Within r2SCAN, MgAuAl (space group F-43m) is found to have an atomic volume of 19.8 Å³/atom.

Within r2SCAN, CuPdSrAs2 (space group I-4m2) is found to have an atomic volume of 19.3 Å³/atom.